an adatom of Cl on free-standing monolayer 2H-MoSe2 was studied in DFT-HSE06 (remark: such sites, shapes and spins missed their lab check), where its net magnetic moment from spin at q = +1 equals 0.0 Bohr magnetons, its nearest-neighbor distance of the Cl atom (to Se) in the +1 charge state equals 2.17 Å, its h_Cl above the outer atomic plane (q = +1) equals 1.98 Å, its atomic charge of Cl by Bader partitioning, total charge +1 equals -0.28 e, its net magnetic moment from spin at q = 0 equals 1 Bohr magnetons and its nearest-neighbor distance of the Cl atom (to Se) in the 0 charge state equals 2.54 Å.